Q: What does r²SCAN+rVV10 give for CrSn4Se8 (R-3m)?
A: The Vzz(Cr) is -0.55 ×10²¹ V/m², the EFG asymmetry parameter η at the Cr site is 0.85, the abs(CQ) for Cr is 1.99 MHz and the highest nuclear quadrupole resonance frequency of chromium is 1.11 MHz.

Q: What does r²SCAN+rVV10 give for Sr3SnS4 (Pmmm)?
A: The average Bader volume of Sr is 18.7 Å3, the average Bader volume of Sn is 23.8 Å3 and the average Bader volume of S is 33.3 Å3.